Ge11C (C2), (100) surface, 8.1 Å film / hybrid DFT (HSE06) / theoretical E_gap: 0.00 eV